Computed values

LAK on r²SCAN geometries predicts that crystalline InGaZnO4 (R3m) containing 7.7×10²⁰ cm⁻³ of substitutional Ti on 6.25% of the Zn positions (Ga/Zn layer-ordered crystal, periodic neutral dopants, pristine r2SCAN cell, no SOC) (remark: the same calculation in HSE06 missed its lab check) has a m_opt,∥c (undoped host, RBA, matched electron concentration) of 0.604 mₑ and a Drude effective mass transverse to the c axis of the dopant-free host with the same number of electrons in rigid bands of 0.456 mₑ.
r²SCAN on r²SCAN+rVV10 geometries gives hexagonal 2H-WS2 (P63/mmc) with S sites 1% occupied by As (3.7×10²⁰ dopants/cm³) (layered crystal in bulk form, neutral dopant superlattice, r2SCAN+rVV10 cell parameters of the undoped host, SOC excluded) (remark: the same calculation in HSE06 missed its lab check) a hole optical effective mass along c from the rigid bands of the pristine host at equal carrier density of 0.788 mₑ and an optical effective mass perpendicular to the c axis of the undoped host in the rigid-band approximation at the same hole concentration of 0.679 mₑ.
LAK on r²SCAN geometries predicts that ZnO:Al (P6_3mc, N_Al = 8.8×10²⁰ cm⁻³, substitutional on 2.08% of the Zn sublattice) (neutral dopants arranged periodically, fixed undoped r2SCAN cell, without spin-orbit interaction) (remark: the same calculation in HSE06 missed its lab check) has a m_opt,∥c (undoped host, RBA, matched electron concentration) of 0.427 mₑ and a Drude effective mass transverse to the c axis of the dopant-free host with the same number of electrons in rigid bands of 0.443 mₑ.
LAK on r²SCAN geometries gives titanium-doped R3m InGaZnO4 with a dopant concentration of 1.4×10²¹ cm⁻³ (11.1% of the gallium sites) (Ga/Zn layer-ordered crystal, periodic neutral dopants, pristine r2SCAN cell, no SOC) (remark: the same calculation in HSE06 missed its lab check) a m_opt,∥c (undoped host, RBA, matched electron concentration) of 0.518 mₑ and a Drude effective mass transverse to the c axis of the dopant-free host with the same number of electrons in rigid bands of 0.444 mₑ.
r²SCAN gives ZnO:Ga (P6_3mc, N_Ga = 5.9×10²⁰ cm⁻³, substitutional on 1.39% of the Zn sublattice) (neutral dopants arranged periodically, fixed undoped r2SCAN cell, without spin-orbit interaction) (remark: the same calculation in HSE06 missed its lab check) a m_opt,∥c (undoped host, RBA, matched electron concentration) of 0.385 mₑ and a Drude effective mass transverse to the c axis of the dopant-free host with the same number of electrons in rigid bands of 0.401 mₑ.
LAK on r²SCAN+rVV10 geometries gives 2H-MoS2 (P63/mmc) with As on 2.08% of the S sites (7.7×10²⁰ cm⁻³) (bulk layered crystal, periodic array of neutral dopants, at the undoped r2SCAN+rVV10 lattice, no spin-orbit coupling) (remark: the same calculation in HSE06 missed its lab check) a hole optical effective mass along c from the rigid bands of the pristine host at equal carrier density of 1.05 mₑ and an optical effective mass perpendicular to the c axis of the undoped host in the rigid-band approximation at the same hole concentration of 0.781 mₑ.
TASK on r²SCAN geometries gives ZnO (space group P63mc) doped with 2.6×10²¹ cm⁻³ Al (6.25% of the Zn sublattice) (neutral dopants arranged periodically, fixed undoped r2SCAN cell, without spin-orbit interaction) (remark: the same calculation in HSE06 missed its lab check) a m_opt,∥c (undoped host, RBA, matched electron concentration) of 0.545 mₑ and a Drude effective mass transverse to the c axis of the dopant-free host with the same number of electrons in rigid bands of 0.567 mₑ.
r²SCAN predicts that ZnO (P63mc) with H on 2.78% of the O sites (1.2×10²¹ cm⁻³) (periodic array of neutral dopants, at the undoped r2SCAN lattice, site symmetry 3m, no spin-orbit coupling) (remark: the same calculation in HSE06 missed its lab check; another form is close in energy, and other methods may prefer it) has a m_opt,∥c (undoped host, RBA, matched electron concentration) of 0.457 mₑ and a Drude effective mass transverse to the c axis of the dopant-free host with the same number of electrons in rigid bands of 0.477 mₑ.